| Formula | Space group | Case | Theory | DOS within ~0.4 eV of E$_{F}$ [states/eV per atom] |
|---|---|---|---|---|
| TiTa$_{2}$NbC$_{4}$ | P4/mmm, #123 | neutral C vacancy (V$_{\mathrm{C}}$) (next to 1 Nb, 4 Ta and 1 Ti), 32-atom simulation cell | r²SCAN | 0.321 |